DFT results

* cubic Ag2 Mn1 Sn1 (#225): PET-OMat-S (machine-learned potential) E_f 0.15 eV per atom
* orthorhombic Au1 Cs4 H3 (#69), ordered Fmmm structure: GGA-PBEsol E_f -0.16 eV per atom
* orthorhombic As2 K2 Pb1 (#72): HSE06 hybrid DFT (remark: doubtful: it includes the strain energy of another functional's geometry) E_f -0.33 eV per atom
* triclinic C2 Cl6 Cu1 O6 S2 (#2): r2SCAN meta-GGA (remark: doubtful: it includes the strain energy of another functional's geometry) E_f -0.67 eV per atom